Computed values

W2MoS6O3 in Cmmm, No. 65 / DFT-PBE (remark: doubtful: the cell and its end members may not have kept one structure) / energy of mixing from W2MoO9 and W2MoS9 in the Cmmm structure: -3.572 meV/atom
W2MoS8O in Cmmm, No. 65 / DFT-PBE (remark: doubtful: the cell and its end members may not have kept one structure) / energy of mixing from W2MoO9 and W2MoS9 in the Cmmm structure: 178.9 meV/atom